First-principles data

Si(111) with a full layer of H, one on each top Si atom, etch step (*Si)2Si(OH)2 + H2O(g) + H2O(g) → (*Si)Si(OH)3 + *SiH + H2O(g) (H2O breaking the Si-Si back bond, with a second H2O as the proton's relay; once the site has reacted with 1 H2O), 1.15 nm² surface cell by r2SCAN+rVV10 -> zero-point correction to the co-adsorption energy of both molecules before reaction 0.19 eV
hydroxylated (101) face of α-cristobalite (SiO2) bearing 4.9 Q³ silanols per nm², etch step (*O)TiF3 + HF(g) + H2O(g) → *OH + H2O(g) + TiF4(g) (HF breaking the last Ti-O back bond, with H2O as the proton's relay; once the site has reacted with 2 HF; Ti in place of the reacting Si atom; the site also has a dative bond to *OH), 1.63 nm² surface cell by r2SCAN+rVV10 -> zero-point energy correction to the co-adsorption energy of the two reactant molecules 0.20 eV, ΔE_ZPE (separated reactants → separated products) 0.05 eV
β-Si3N4(0001) with 6.0 × 10^14 cm⁻² NH2 and 6.0 × 10^14 cm⁻² NH, etch step (*N)SiF3 + H2O(g) + H2O(g) → *NH + H2O(g) + SiF3(OH)(g) (H2O breaking the last Si-N back bond, with a second H2O as the proton's relay; once the site has reacted with 2 HF; the site also has a dative bond), 1.50 nm² surface cell by r2SCAN+rVV10 (remark: the reference surface relaxed to a lower form) -> zero-point correction to the co-adsorption energy of both molecules before reaction 0.20 eV